Simulation summary

| compound | case | method | shortest bond from adsorbate F to surface La [angstrom] | largest change in C–F bond distance upon adsorption [angstrom] |
|---|---|---|---|---|
| CF4 adsorbed on bare hexagonal La2O3(0001) | coverage 0.83 per nm², intact | r2SCAN+rVV10 | 2.96 | 0.011 |